Computed values

DFT-r2SCAN gives cubic F<sub>6</sub>GeZr (Fm-3m, cubic) a Zr–F nearest-neighbor distance of 2.02 Å and a Ge–F nearest-neighbor distance of 2.24 Å.

r2SCAN+rVV10 predicts that triclinic C<sub>6</sub>H<sub>11</sub>ClNO<sub>2</sub>Rh (P-1, triclinic) has a N–H nearest-neighbor distance of 1.02 Å, a H–C nearest-neighbor distance of 1.09 Å, a C–O nearest-neighbor distance of 1.15 Å, a Rh–C nearest-neighbor distance of 1.83 Å and a Rh–Cl nearest-neighbor distance of 2.35 Å.

DFT-r2SCAN predicts that orthorhombic B<sub>4</sub>Co<sub>2</sub>Sc (Immm, orthorhombic) has a closest B–B contact distance of 1.75 Å, a Co–B nearest-neighbor distance of 2.02 Å and a Sc–B nearest-neighbor distance of 2.41 Å.

DFT-r2SCAN predicts that rhombohedral Cu<sub>16</sub>Y<sub>2</sub>Zn (R3m, rhombohedral) has a closest Cu–Cu contact distance of 2.43 Å, a Cu–Zn nearest-neighbor distance of 2.44 Å and an Y–Cu nearest-neighbor distance of 3.00 Å.

DFT-r2SCAN predicts that HfPd3Zn2 (P-3m1) has a Pd–Zn nearest-neighbor distance of 2.56 Å and a Hf–Pd nearest-neighbor distance of 2.70 Å.

DFT-r2SCAN gives monoclinic LaPdSr (C2/m, monoclinic) a closest Pd–Pd contact distance of 2.90 Å, a La–Pd nearest-neighbor distance of 3.05 Å and a Sr–Pd nearest-neighbor distance of 3.19 Å.

DFT-r2SCAN gives monoclinic Zn<sub>3</sub>TeO<sub>6</sub> (zinc orthotellurate) (P2<sub>1</sub>/c, monoclinic) a Te–O nearest-neighbor distance of 1.92 Å and a Zn–O nearest-neighbor distance of 1.96 Å.

DFT-r2SCAN gives ivsite (HNa<sub>3</sub>O<sub>8</sub>S<sub>2</sub>) a H–O nearest-neighbor distance of 1.07 Å, a S–O nearest-neighbor distance of 1.45 Å and a Na–O nearest-neighbor distance of 2.21 Å.